{"compound": "monoclinic hafnium dioxide", "system": "(Sn_{Hf} + Ca_{Hf}) complex, charge -1, spin 1/2, about C1 symmetry, nucleus: Ca with 7 O at 2.19 to 2.44 Å, part of the defect, 2.44 Å from the atom with the most spin", "method": "r²SCAN on HSE06 geometries", "remark": "this charge is never the stable one; the isotropic part lacks core polarization", "A_iso(⁴³Ca) [MHz]": -6.20, "anisotropic ⁴³Ca hyperfine constant b (A∥ = a + 2b) [MHz]": -1.58}
{"compound": "corundum (aluminium oxide)", "system": "Ca_{Al}, charge +1, spin 1, about C1 symmetry, nucleus: Ca with 6 O at 2.08 to 2.29 Å, part of the defect, 4.08 Å from the atom with the most spin", "method": "PBEsol on HSE06 geometries", "remark": "the isotropic part lacks core polarization", "A_iso(⁴³Ca) [MHz]": -5.60, "anisotropic ⁴³Ca hyperfine constant b (A∥ = a + 2b) [MHz]": 1.95}
{"compound": "monoclinic gallia", "system": "(Cl_{O} + Ca_{Ga}) complex, charge +1, spin 1/2, on the O site with 3 Ga at a mean 1.91 Å and the Ga site with 6 O at a mean 2.00 Å, about C1 symmetry, nucleus: Ca with 5 O at 2.11 to 2.36 Å and 1 Cl at 2.55 Å, part of the defect, 2.36 Å from the atom with the most spin", "method": "DD-PBE0 on HSE06 geometries", "remark": "the isotropic part lacks core polarization", "A_iso(⁴³Ca) [MHz]": 2.36, "anisotropic ⁴³Ca hyperfine constant b (A∥ = a + 2b) [MHz]": -0.21}